Calculated properties

## Co2 La2 Si1 in #166, neutral La<sub>i</sub>, simulation box of 35 atoms
DFT (r2SCAN) results
largest atomic shift in the host crystal: 0.763 angstrom

## Sn4S3Se3Te2 in Pm, As substituting for S (site 3 of 3), 1 in 6
HSE06+D3(BJ) results
substitution energy: 1.27 eV

## Fe1 Ni3 Pt3 in #160, (11-20) surface plane, thickness t = 4.0 Å
DFT-PBEsol results
net magnetic moment μ: 0.98 μB per atom

## Co2 Ga2 Sr1 in #129
PBEsol+SOC results
electronic density of states near the Fermi level (within about 0.2 eV): 0.647 states/eV per atom

## Cu4 Pd1 Sb1 in #216, neutral Sb<sub>Pd</sub>, 24-site supercell, all Δμ = 0 relative to the elemental phases
hybrid DFT (HSE06) results
remark: doubtful: it includes the strain energy of another functional's geometry
defect formation enthalpy ΔH<sub>f</sub>: 0.86 eV

## Co4 Fe1 Nb1 in #216, neutral Co<sub>Fe</sub>, 24-site supercell, all Δμ = 0 relative to the elemental phases
DFT-PBEsol results
defect formation enthalpy ΔH<sub>f</sub>: 0.14 eV

## Ag5In in P-62m, Pb substituting for In, 1 in 6
vdW-DF2 results
electronic density of states near the Fermi level (within about 0.4 eV): 0.287 states/eV per atom

## In1 Pt2 Sc1, thin (110)-oriented layer, ca. 9 Å thick, outermost indium exchanged for aluminum
MS0 results
E<sub>vac</sub> − E<sub>F</sub>: 4.22 eV

## B2 CoGa, Sn<sub>Co</sub>, 1 in every 16 substituted
N12 results
electronic density of states near the Fermi level (within about 0.4 eV): 0.552 states/eV per atom
spin polarization P close to the Fermi level: 10.86 %
total spin moment m<sub>s</sub> of the cell: 5.79 μ_B
maximum site-projected spin moment: 0.499 μ_B

## Pt1 Sr1 Zn1 in #129, (100) surface plane, thickness t = 4.3 Å
rev-vdW-DF2 results
remark: doubtful: it includes the strain energy of another functional's geometry
E<sub>surf</sub>: 0.86 J/m2

## Ga1 In2 P2 Sb1 in #8
DFT-PBEsol results
formation energy per atom: -0.16 eV atom⁻¹

## Al13Ge2P10Sb5 in C2, far pair
HISS results
remark: doubtful
theoretical largest E<sub>g</sub> near the Fermi energy: 0.705 eV